Calculated properties

Formula	Theory	Volume expansion per unit boundary area [Å]	Specific resistance [fΩ m²]
Σ = 17 (530) CSL boundary in copper whose large-volume site is occupied by a substitutional sulfur impurity	r2SCAN	0.787	0.543
(100) twist grain boundary (Σ5) of Cu decorated with O in interstitial void no. 1	r2SCAN	0.503	0.481
a (21-30) grain boundary in Ru with O for its tight atom	r2SCAN	0.402	0.847
Cu Σ3(111) GB + C_i (site 1, 2× cell)	r2SCAN	0.538	0.617
Mo Σ3(111) grain boundary with C substituted at the tight site	r2SCAN	0.486	1.179
a Σ19(116) grain boundary in Mo with S in hole 2	r2SCAN	0.612	1.172
P-doped Ir Σ3(111) GB (substitution at the open site, 2-fold cell)	r2SCAN	1.14	0.636
a Σ11(332) grain boundary in Mo with its tight atom taken out	r2SCAN	0.290	0.812
Rh Σ5(210) grain boundary with substitutional N at the tight site	r2SCAN	0.555	0.458